Computed values

We ran PBEsol ΔSCF on HSE06 geometries on a Si atom (bonded to 1 O at 1.62 Å and 3 Si at 2.32 to 2.35 Å; bonded to the added O; 4.7 Å into the Si from the Si/SiO2 interface at the channel's upper face) at interstitial O (charge 0; 3.5 Å into the Si from the Si/SiO2 interface at the channel's upper face) in a stack of HfO2/SiO2 on a (001)-oriented silicon substrate (remark: atoms' shifts narrowly missed their lab check; one small model of the interface; the frozen core made Si's shifts 12% too large in test molecules) and found that its core-level Si 2p binding-energy shift (relative to the same atom without the defect) is 0.47 eV, its initial-state part of the Si 2p shift (relative to the same atom without the defect) is 0.18 eV and its final-state (screening) part of the Si 2p shift (relative to the same atom without the defect) is 0.29 eV.
When the (Zr_Hf + Ta_Hf) complex in ferroelectric orthorhombic hafnium oxide (charge 0, spin 1/2, about C1 symmetry, nucleus: Zr with 7 O at 2.04 to 2.28 Å, part of the defect, 3.77 Å from the atom with the most spin) is calculated with PBEsol on HSE06 geometries (remark: hardly checked against measurements for such a metal; the isotropic part is numerically unsure by about 3 MHz; the electron may be partly the host's own; the isotropic part lacks core polarization), the isotropic ⁹¹Zr hyperfine coupling a is 10.6 MHz.
We ran r2SCAN+rVV10 on vacancy-compensated Y-doped Pca2₁ Hf0.5Zr0.5O2, Y on 12.5% of cation sites and vacancies on 3.12% of O sites ((001) film at -2% biaxial strain, one quasi-random Hf14Zr14Y4O62 cell, uniform polarization reversal with oxygen crossing the cation planes, through Pbcm) (remark: this method missed its lab check; real films switch at far lower fields) and found that its intrinsic coercive field from the path's steepest slope (forward) is 23.3 MV/cm and its intrinsic coercive field from the path's steepest slope (backward) is 29.9 MV/cm.
When the ligand transfer F* + BCl3 → Cl* + BFCl2, which hands Cl to a top Al atom (originally bonded to 5 F) on α-AlF3(11-20) (1.39 nm² cell) is calculated with r2SCAN+rVV10, the length of the new Cl-Al bond in the product is 2.10 Å.
When the band of the Hf-O stretch of OH bonded to Hf and Zr (mixed with the skeletal bend at Zr bonded to three Cl and two O; one mode per cell) at the reacting site after the step Hf-O-H* + ZrCl4 → Hf-O-ZrCl3* + HCl (earlier: HfCl4 binds at O-H and loses Cl as HCl, then H2O replaces the grafted group's Cl with OH, releasing HCl (three times)) on α-cristobalite SiO2(101) with a single-silanol density of 4.9 nm⁻² (1.6 nm² cell) is calculated with r2SCAN+rVV10 (remark: such values missed their lab check in r2SCAN+rVV10; the product may have lower forms), the harmonic wavenumber is 534 cm-1.
When randomly placed Cr vacancies in Cr3Si (space group Pm-3n) (6.2 per 100 lattice sites, or 8% of the Cr sites, begun with parallel moments, atoms at rest, averaged over directions) is calculated with PBEsol + Kubo-Greenwood (remark: from only one cell), the residual resistivity of one spin channel alone (spin parallel to the starting moments) is 210 μΩ cm and the residual resistivity of one spin channel alone (spin antiparallel to the starting moments) is 210 μΩ cm.
We ran r2SCAN on a free-standing 2.94 nm thick (110) film of molybdenum disilicide (space group I4/mmm) (13 atomic layers, with 5.6 N atoms/nm² adsorbed in an ordered layer on the top face, 300 K, current along [1-10]) (remark: not checked against measurements) and found that its ballistic conductance per width (Fermi level shifted by -0.2 eV) is 5.02 G₀/nm, its ballistic conductance per width (Fermi level shifted by -0.1 eV) is 4.20 G₀/nm, its ballistic conductance per width (Fermi level shifted by +0.1 eV) is 7.87 G₀/nm and its ballistic conductance per width (Fermi level shifted by +0.2 eV) is 7.93 G₀/nm.
When the (F_O + Al_Y) complex in cubic yttrium oxide (space group Ia-3) (charge -1, C1 symmetry, atom: the defect's F, with 3 Y and 1 O as neighbours) is calculated with r2SCAN (remark: the structure may be metastable in r2SCAN), the single-atom (Einstein) wavenumber (stiffest axis, with all other atoms held) is 399 cm-1, the single-atom (Einstein) wavenumber (middle axis, with all other atoms held) is 268 cm-1 and the single-atom (Einstein) wavenumber (softest axis, with all other atoms held) is 180 cm-1.
We ran r2SCAN+rVV10 on a 5-atom Mg cluster on clean TiSi2(001) in the C54 structure (remark: the thin slab distorts; the surface is metastable, as it has a lower form; this method missed its lab check; reactions weren't searched for, so a lower one may exist) and found that its energy of a form that breaks surface bonds, relative to the lowest intact form is -0.49 eV.
When heavily doped SiGe (F-43m) with 3.12% substitution of Ge by Mn ([Mn] = 7.3×10²⁰ cm⁻³) (ordered alloy, periodic array of neutral dopants, at the undoped r2SCAN lattice, no spin-orbit coupling) is calculated with LAK on r2SCAN geometries (remark: not checked against measurements; its carriers are neither clearly free nor bound; the valence band edge is ill-defined), the mean energy of the minority-spin Mn d level in the conduction band (above the valence band edge) is 1.67 eV, the bottom of the minority-spin Mn d level in the conduction band (above the valence band edge) is 1.06 eV, the top of the minority-spin Mn d level in the conduction band (above the valence band edge) is 2.55 eV, the filling of the minority-spin Mn d level in the conduction band is 0.0 % and the share on Mn of the minority-spin Mn d level in the conduction band is 50 %.
When a BP–MoSSe bilayer in AbA Ac stacking, with BP on the Se face of MoSSe (S-Mo-Se from the bottom) (sites lettered from the bottom, anions in capitals, strained to a common lattice) is calculated with LDA (remark: not checked against measurements), the energy relative to AbA Ba stacking is 26.59 meV per unit cell, the interlayer spacing between the facing atomic planes is 3.722 Å and the electrostatic potential step (vacuum above minus below) is 826.9 mV.
When the (V_N + Ge_Al) complex in aluminum nitride (net spin 0 μB at charge +2 and 1 μB at charge +1) is calculated with HISS (remark: such barriers missed their lab check, and real ones can be far lower), the Marcus capture barrier (electron capture at charge +2) is 0.89 eV, the classical capture barrier from the configuration-coordinate curves (hole capture at charge +1) is 2.42 eV and the Marcus capture barrier (hole capture at charge +1) is 1.49 eV.
When c-Si (Fd-3m) at a substitutional Be doping level of 7.7×10²⁰ cm⁻³ (atomic fraction 1.56%) (periodic array of neutral dopants, at the undoped r2SCAN lattice, no spin-orbit coupling) is calculated with HSE06 on r2SCAN geometries (remark: not checked against measurements), the Fermi level below the valence band edge (undoped host with as many holes in jellium) is 0.404 eV.
When vanadium replacing titanium in anatase (titanium dioxide) (net spin 0 μB at charge +1 and 1 μB at charge 0) is calculated with HISS (remark: the carrier changes its orbital on the way; such barriers missed their lab check, and real ones can be far lower), the Marcus capture barrier (electron capture at charge +1) is 0.33 eV.
When an O atom (neighbours Ga at 1.83 Å (which has 4 O), Zn at 1.90 Å (3 O), In at 2.08 Å (6 O); 2.93 Å from the defect) at an O vacancy (charge 0; the missing O was bonded to 2 Ga and 2 Zn; nearest metals Ga at 1.5 Å, Ga at 1.6 Å, Zn at 2.5 Å, Zn at 3.3 Å and Zn at 3.6 Å) in InGaZnO4 (amorphous, low density, 5.24 g/cm³) is calculated with LAK with a full core hole on r2SCAN geometries (remark: such values missed their lab check; a learned potential made the glass), the shift of the onset of the O K-edge absorption (relative to the same atom without the defect) is -0.41 eV and the shift of the centroid of the O K-edge absorption (relative to the same atom without the defect) is -0.02 eV.
We ran PBEsol on HSE06 geometries on the (Ni_i + In_Si) complex in silicon (charge 0, spin 1/2, about Cs symmetry, nucleus: Si with 4 Si at 2.33 to 2.45 Å and 1 Ni at 2.37 Å, 2.37 Å from the atom with the most spin, mean of 2 alike) (remark: the isotropic part lacks core polarization) and found that its isotropic ²⁹Si hyperfine coupling a is 5.19 MHz and its axial ²⁹Si hyperfine coupling b (A∥ = a + 2b) is 0.88 MHz.
We ran r2SCAN+rVV10 on the band of the rock of CH2 bonded to C and two Rh (one mode per cell) at the reacting site before the step Et* + H* → C2H6 (earlier: C2H6 dissociates at a bond to H) on uncovered (111) face of rhodium (1.0 nm² cell) (remark: such values missed their lab check in r2SCAN+rVV10) and found that its harmonic wavenumber is 569 cm-1 and its harmonic wavenumber with D in place of H is 425 cm-1.
When C on O's site next to Y on Zr's site in monoclinic ZrO2 (space group P21/c) (charge +2, spin 1/2, on the O site with 3 Zr at a mean 2.09 Å, about C1 symmetry, nucleus: O with 1 C at 1.37 Å, 1 Zr at 2.15 Å and 1 Y at 2.30 Å, 1.37 Å from the atom with the most spin) is calculated with PBEsol on HSE06 geometries, the isotropic ¹⁷O hyperfine coupling a is -5.02 MHz, the axial ¹⁷O hyperfine coupling b (A∥ = a + 2b) is -20.3 MHz, the quadrupole coupling eQVzz/h of ¹⁷O is -6.93 MHz and the net spin on the atom (in its Voronoi cell) is 0.124 electrons.
When an excess nitrogen atom in a-Ru70Ta30 (in one cell, at the highest saddle of the easiest endless path, with nearby atoms Ru 1.99, Ru 2.07, Ru 2.07, Ta 2.09, Ta 2.09, Ta 2.66 Å away, without zero-point energy) is calculated with r2SCAN (remark: not checked against measurements; for H in metallic glasses such barriers are mostly above the measured ones; a learned potential made the glass), the activation energy of permeation (per atom, from N2 gas) is 0.29 eV and the activation energy of diffusion is 1.77 eV.
When an In atom (bonded to 6 O; 3.80 Å from the defect) at an O vacancy with one H 2.4 Å away (charge -1; as H on metal; the missing O was bonded to 1 In and 2 Zn; the metals nearest to the vacant site are Zn at 1.5 Å, Zn at 1.6 Å, In at 2.4 Å, Zn at 2.8 Å and Zn at 2.9 Å) in amorphous oxide with a metal composition of In:Ga:Zn = 5:1:6 is calculated with LAK on r2SCAN geometries (remark: such values missed their lab check, which had only other elements; a learned potential made the glass; it may ionize in a larger cell; metals trap two of the electrons, and in HSE06 such forms are almost never as stable as charge +1), the quadrupole coupling C_Q of ¹¹⁵In is 132 MHz.
We ran r2SCAN+rVV10 on rev-vdW-DF2 geometries on an ordered monolayer of the phosphonic acid C12H27O3P (R-PO(OH)2 → RPO3H* + H*, R = dodecyl, H* on a surface anion) on clean alpha-Al2O3 (1-102) (4.11 molecules per nm², 1 per cell) (remark: this kind of calculation missed its lab check; such changes were mostly too negative) and found that its change in work function on coating (the step in the vacuum level, with no band bending) is -1.08 eV.
We ran r2SCAN on the (O_F + O_F) complex in alpha-calcium fluoride (charge 0, D2h symmetry, atom: one of the defect's two O, with 1 O and 4 Ca as neighbours) and found that its single-atom (Einstein) wavenumber (stiffest axis, with all other atoms held) is 577 cm-1, its single-atom (Einstein) wavenumber (middle axis, with all other atoms held) is 442 cm-1 and its single-atom (Einstein) wavenumber (softest axis, with all other atoms held) is 225 cm-1.
We ran r2SCAN+rVV10 on planar-constrained hexagonal h-ZnO with 8.33% of the cations replaced by Na and 8.33% by Sc (stress-free, one quasi-random Zn40Na4Sc4O48 cell) and found that its mean Bader charge of Zn is 1.30 e, its mean Bader charge of Na is 0.85 e, its mean Bader charge of Sc is 2.05 e and its mean Bader charge of O is -1.33 e.
We ran LDA on PBEsol geometries on randomly placed Mo atoms on Ni sites in nickel monosilicide (space group Pnma) (12.0 per 100 lattice sites, or 24% of the Ni sites) (remark: a cell changed shape, which a film might not allow) and found that its density of states at the Fermi level is 0.41 states/(eV atom).